DFT results

r²SCAN predicts that TaNbW<sub>2</sub> [P4mm] has a density of states N(E) averaged over approximately E<sub>F</sub> ± 0.4 eV of 0.684 states/eV per atom and a ΔE<sub>mix</sub> vs. P4/nmm NbW and P4/nmm TaW of 0.334 meV/atom.
GGA-PBEsol predicts that N-site F in tricobalt nitride [P6<sub>3</sub>22] (1 in every 6 substituted) has a density of states N(E) averaged over approximately E<sub>F</sub> ± 0.4 eV of 1.243 states/eV per atom, a spin polarization near the Fermi level of -55.39 %, a net spin magnetization integrated over the cell of 19.76 μB and a maximum spin magnetic moment on a single atom of 1.510 μB.
r²SCAN predicts that Sb-site In in A15 V<sub>3</sub>Sb [Pm-3n] (1 in every 8 substituted) has a density of states N(E) averaged over approximately E<sub>F</sub> ± 0.4 eV of 0.884 states/eV per atom.
GGA-PBEsol predicts that Ta-site Pb in D022 tantalum trialuminide (1 in every 9 substituted) has a density of states N(E) averaged over approximately E<sub>F</sub> ± 0.4 eV of 0.302 states/eV per atom.